compound & symmetry & system & functional & average nearest-neighbor distance [Å] & thickness between the outermost atoms [Å] & lattice constant a [Å] \\
\hline
hexagonal GaS & P-6m2 & isolated sheet, 1L & PBE+D3(BJ) & 2.343 & 4.641 & 3.587 \\